## orthorhombic KO2Rb in Imm2, orthorhombic
MACE-MPA-0 (machine-learned potential) results
cell volume per atom: 21.9 Å^3/atom

## LaIr3Pt2 in P6/mmm
HSE06 results
frequency of the lowest Γ-point optical mode (negative values denote imaginary frequencies): 46.72 cm⁻¹

## tetragonal MgScZr2 in P4mm, tetragonal
r2SCAN results
cell volume per atom: 23.3 Å^3/atom

## tetragonal IrTa in P4/mmm, tetragonal, +0.5% [100] uniaxial strain
PET-OMAD-S (machine-learned potential) results
remark: without LO-TO splitting
maximum zone-center phonon frequency (no LO-TO splitting): 182 cm⁻¹